Compound, Symmetry, Theory, C_abs/V of a small sphere in water (400–700 nm) [μm²/μm³], C_abs/V of a small sphere in water (700–1350 nm) [μm²/μm³]
TiCoPtZn, No. 216, DFT-r2SCAN, 9.7, 3.9
ZnGa3Al4, No. 53, DFT-r2SCAN, 2.1, 0.71
IrPdAl2, No. 225, DFT-r2SCAN, 30, 4.2
SrNiPd2In4, No. 166, DFT-r2SCAN, 25, 5.7